Calculated properties

- heterostructure of Al<sub>2</sub>O<sub>3</sub> on 4H-SiC with (0001) substrate orientation, Al atom (bonded to 2 O at 1.77 to 1.94 Å, 1 C at 1.98 Å and 1 Al at 2.62 Å; 1.5 Å from the defect's centre; 1.2 Å into the amorphous Al2O3 from the interface at the C face (000-1) of 4H-SiC) at an O vacancy (charge 0; 1.8 Å into the amorphous Al2O3 from the interface at the C face (000-1) of 4H-SiC) in a stack: HSE06 ΔSCF (remark: atoms' shifts narrowly missed their lab check; one small model of the interface; the frozen core made Al's shifts 12% off in test molecules) Al 2p BE shift vs. the same atom without the defect -0.59 eV
- interstitial germanium impurity in amorphous hydrogenated silicon-rich nitride (SiN:H, 13% H), mean over cells' lowest sites: DD-PBE0 on r2SCAN geometries (remark: not checked against measurements; the glass is a bond-switching model; a charge between them is left out, as it didn't stay on the guest) ε(+4/+2) − E<sub>v</sub> 0.10 eV
- near-interfacial O vacancy in the Al<sub>2</sub>O<sub>3</sub>/GaAs(001) heterostructure (Ga-terminated substrate), 4.7 Å into the amorphous Al2O3 from interface 2, the lower cation-terminated (001) face of GaAs against Al2O3, at a site bonded to 4 Al: TASK (remark: one site in one model; includes a wider rearrangement of the stack; not converged with the cell's size; a lower structure may be missing; the same calculation in HSE06 missed its lab check) effective correlation energy U (negative for negative-U behavior), charge state +1 -1.01 eV
- Si, N–Bi complex (N<sub>i</sub>–Bi<sub>Si</sub>), net spin 1 μB at charge +1 and 0 μB at charge 0: hybrid DFT (HSE06) (remark: such values missed their lab check) lattice relaxation energy in charge state +1, starting from the relaxed structure of charge state 0 0.31 eV, mean number of phonons emitted (Huang–Rhys factor) on relaxing in charge state +1 from the charge 0 geometry 35, ħΩ (charge +1, +1/0 configuration coordinate) 9 meV, lattice relaxation energy in charge state 0, starting from the relaxed structure of charge state +1 0.42 eV, mean number of phonons emitted (Huang–Rhys factor) on relaxing in charge state 0 from the charge +1 geometry 21, ħΩ (charge 0, +1/0 configuration coordinate) 20 meV
- surface dissociation step Ti(CH<sub>3</sub>)Cl* + * → Ti(CH<sub>3</sub>)* + Cl* on Si/Ti-terminated Ti<sub>5</sub>Si<sub>3</sub>(0001): rev-vdW-DF2 TS Ti···Cl distance (bond cleavage) 2.86 Å, abs(ν<sub>imag</sub>) at the TS, rigid slab 85 cm⁻¹, net Bader charge of the adsorbate at the transition state -0.14 e, E<sub>ZPE</sub>(TS) − E<sub>ZPE</sub>(IS) -0.01 eV
- β-ZrF<sub>4</sub> (100) surface, ligand transfer F* + AlCl(CH3)2 → Cl* + AlF(CH3)2, which hands Cl to a top Zr atom (originally bonded to 6 F), 1.54 nm² cell: rev-vdW-DF2//r2SCAN+rVV10 (remark: r2SCAN+rVV10 missed its lab check on barriers; a higher saddle may lie on the way; a lower path may exist; a more strongly bound state lies off this path) effective activation energy E<sub>a</sub>,eff (largest uphill climb from any state to a later one, desorption included) 1.44 eV
- amorphous In-Ga-Zn-O (In:Ga:Zn = 1:3:6), Zn atom (bonded to 4 O at 1.92 to 2.16 Å), defect-free, quenched sample 5: LAK on r2SCAN geometries (remark: such values missed their lab check; a learned potential made the glass) zinc-67 quadrupolar coupling C_Q 32.4 MHz
- amorphous indium zinc oxide with an atomic In:Zn ratio of 2:1, O atom (bonded to 3 In; to 4 In without the defect; 2.76 Å from the defect) at an O vacancy holding one H (charge +1; as H on metal; the missing O was bonded to 3 In; nearest metals In at 1.7 Å, In at 2.0 Å, In at 3.3 Å, Zn at 3.5 Å and In at 3.6 Å): LAK on r2SCAN geometries (remark: such values missed their lab check; a learned potential made the glass; includes a lasting rearrangement of the glass) ¹⁷O C_Q 4.35 MHz
- CHCC* → CH* + C2* on the N-terminated ε-TaN(10-11) surface: optB88-vdW//rev-vdW-DF2 (remark: the same calculation in rev-vdW-DF2 missed its lab check) energy barrier for the surface reaction from the adsorbed initial state 1.31 eV
- a-InGaZnO<sub>4</sub>, O atom (bonded to 2 In and 1 Ga; 3.49 Å from the defect) at an O vacancy with one H 3.5 Å away (charge -1; as H on metal; the missing O was bonded to 3 In and 1 Ga; the metals nearest to the vacant site are In at 1.6 Å, In at 1.8 Å, In at 2.2 Å, Zn at 3.5 Å and Ga at 3.6 Å): DFT (r2SCAN) (remark: not checked against measurements; a learned potential made the glass; metals trap two of the electrons, and in HSE06 such forms are almost never as stable as charge +1; without the cell's charged background, about 0.2 eV higher per unit of positive charge; with the core hole its sign may differ) initial-state O 1s core-level binding energy shift relative to the O average in the defect-free film -0.17 eV, initial-state O 1s core-level binding energy shift relative to the same atom in the defect-free structure -0.02 eV
- O/Al(110) at a coverage of 4.4 atoms/nm², recoil ejection of O from the surface, kick along the outward normal to the O atom, which has 2 O-Al bonds to the surface and is outermost, 0.90 nm² cell at 0 K, one trajectory after a recoil of 10.63 eV: r2SCAN molecular dynamics maximum restoring force on the O atom 5.91 eV/Å, height gained by the oxygen atom at the force maximum 0.89 Å, exit angle relative to the surface normal as the oxygen breaks free 34 deg, lateral kinetic energy of the O atom as it clears the surface 0.17 eV, substrate kinetic energy as the oxygen atom escapes from the surface 0.40 eV, maximum atomic displacement in the slab as the O atom clears the surface 1.44 Å
- CH<sub>3</sub>C(C)CH<sub>3</sub> adsorbed on Al-terminated D023-ZrAl<sub>3</sub>(110): rev-vdW-DF2 q<sub>ads</sub> (Bader) -1.54 e, change in work function due to adsorption of one adsorbate per 1.47 nm² -0.26 eV, largest harmonic frequency of the adsorbed species 2989 cm⁻¹
- AlN(0001), with three F for every four top Al atoms, intact adsorbed CO, coverage 1.00 per nm²: r2SCAN on r2SCAN+rVV10 geometries (remark: the slab has an unscreened polarization field; a bond of the surface opens) adsorbate-induced vacuum level shift relative to the adsorbate-free surface 0.31 eV
- wurtzite CdSe (P63mc), Te on Se's site, with the pure elements as reservoirs: rev-vdW-DF2 with HSE06 band edges (remark: not checked against measurements) E<sub>form</sub> (E<sub>F</sub> at midgap) 0.55 eV, ground-state defect charge for E<sub>F</sub> − E<sub>V</sub> = E<sub>g</sub>/2 0.00 e
- Mn_5 cluster on monolayer MoTe<sub>2</sub>, unreacted with the surface: r2SCAN+rVV10 (remark: this method missed its lab check; rests on an intact structure that is metastable against reacting with the surface; its magnetic state differs between methods; the flat form isn't level) heaped or upright form energy, taken relative to the flat-lying form -0.35 eV
- Sr-substituted polar orthorhombic ZrO<sub>2</sub> with Sr on 6.25% of cation sites and 3.12% of the O sites vacant to compensate it, (001) film at -2% biaxial strain, one quasi-random Zr30Sr2O62 cell: r2SCAN+rVV10 average anion off-centring along the polar direction, relative to the fluorite sites 0.294 Å
- gaseous Ir(cod), name: (1,5-cyclooctadiene)iridium: binary-encounter-Bethe (BEB) theory on G0W0 levels//ωB97X-D3(BJ) (remark: not checked against measurements) peak electron-impact total ionization cross section (TICS) 32.0 Å², electron impact energy at maximum σ<sub>ion</sub> 68 eV
- In on Hf's site in amorphous Hf41Si11N48, mean over sites: DFT (r2SCAN) (remark: not checked against measurements; a learned potential made the glass; other atoms move most in some hops; some hops end in hardly any well; some hops differ from the host atom's; sites were chosen for an easy hop of the host's atom) activation energy offset from hafnium self-diffusion by vacancy hopping (migration energy difference minus vacancy binding energy) -1.36 eV
- amorphous In-Ga-Zn oxide (In:Ga:Zn = 1:3:2), O atom (bonded to 1 In, 2 Ga and 2 Zn; to 1 In, 1 Ga and 2 Zn without the defect; 2.32 Å from the defect) at an O vacancy (charge +2; the missing O was bonded to 2 Ga and 1 Zn; nearest metals Ga at 2.0 Å, Zn at 2.2 Å, Ga at 2.2 Å, Ga at 2.9 Å and Ga at 2.9 Å): DFT (r2SCAN) (remark: not checked against measurements; a learned potential made the glass; without the cell's charged background, about 0.2 eV higher per unit of positive charge; with the core hole its sign may differ) initial-state O 1s core-level binding energy shift relative to the O average in the defect-free film 0.37 eV, initial-state O 1s core-level binding energy shift relative to the same atom in the defect-free structure 0.68 eV
- zinc-blende GaP (F-43m), Tc on Ga's site, charge -1, spin 1/2, about C3v symmetry, nucleus: Ga with 4 P at 2.34 to 2.36 Å, 3.79 Å from the atom with the most spin, mean of 3 alike: DD-PBE0 on HSE06 geometries Voronoi spin population of the atom 0.006 electrons
- amorphous In-Ga-Zn-O (In:Ga:Zn = 10:1:1), O atom (neighbours Zn at 2.05 Å (which has 4 O), In at 2.07 Å (5 O), In at 2.22 Å (6 O), In at 2.40 Å (6 O)), defect-free, quenched sample 6, 1 eV broadening, energy scale calibrated to ZnO's measured peak: LAK with a full core hole on r2SCAN geometries (remark: such values missed their lab check; a learned potential made the glass) oxygen K-edge photoabsorption onset (defined by σ reaching 0.25 Mb) 531.43 eV, O K-edge XAS intensity-weighted average energy (IWAE, 528–548 eV) 538.36 eV, O K-edge XANES peak energy (peak 1 of 2) 533.8 eV, position of the 2nd of 2 oxygen K-edge absorption peaks 537.8 eV
- adsorbate-free W(110), band of the symmetric W-C stretch of C bonded to Mo, O and three W (mixed with the skeletal bend at C bonded to Mo, O and three W; the higher in wavenumber of 2 such; one mode per cell) at the reacting site after the step Mo(CO)6 → Mo(CO)5* + CO*, 1.1 nm² cell: r2SCAN+rVV10 (remark: such values missed their lab check in r2SCAN+rVV10; the product may have lower forms) harmonic frequency ω 583 cm⁻¹
- amorphous In-Ga-Zn-O (In:Ga:Zn = 2:1:1), In atom (bonded to 5 O; 3.36 Å from the defect) at interstitial H (charge -1; as a hydroxyl; nearest metals Zn at 2.4 Å, Zn at 2.4 Å, Ga at 2.8 Å, In at 2.9 Å and Ga at 3.0 Å): DFT (r2SCAN) (remark: such values missed their lab check, which had only other elements; a learned potential made the glass; it may ionize in a larger cell; metals trap two of the electrons, and in HSE06 such forms are almost never as stable as charge +1) ¹¹⁵In NQCC (C_Q) 150 MHz, electric-field-gradient (EFG) asymmetry η 0.35
- a-Al<sub>2</sub>O<sub>3</sub> with F (reconstructed), one impact of a neutral 35 eV Ar atom, incident along the normal, aimed at a point 0.1 Å from the middle of the widest gap between the top atoms, on a line that passes 0.39 Å from Al 1.4 Å below the top and 1.55 Å from O 0.9 Å below the top, slab at 0 K: r2SCAN molecular dynamics (remark: not checked against measurements; one trajectory, not a mean; a learned potential made the glass) number of unrestored bonds in the slab between the remaining atoms, after relaxing 7, number of new slab bonds among the atoms that stay, after relaxing 7